First-principles data

PtZnNa₂O₄ in P2/m, monoclinic was studied in r²SCAN, where its calculated E_g^dir (with SOC) equals 1.83 eV. Within r²SCAN, Ta₅Cs₃O₁₄ in P31m, trigonal is found to have a calculated E_g^dir (with SOC) of 4.83 eV. C₁₂H₈F₁₂I₂N₂ in P-1, triclinic was studied in r²SCAN+rVV10, where its calculated E_g^dir (with SOC) equals 4.29 eV. SnCs₂IBrCl₂ in I4mm, tetragonal was studied in r²SCAN+rVV10, where its calculated E_g^dir (with SOC) equals 1.46 eV.